First-principles data

0.95 µm of GaP, doped to 1e15 cm⁻³ by DFT-PBEsol -> excess energy over the binary phases 0.0 meV atom⁻¹